Within r2SCAN+rVV10, the reaction O-H* + TiI4 → O-TiI3* + HI (first ligand exchange) on (101) face of α-cristobalite (SiO₂) bearing 4.9 single silanols (≡Si–OH) per square nanometre (1.63 nm² supercell) is found to have a new Ti-O bond length in the product of 1.77 angstrom.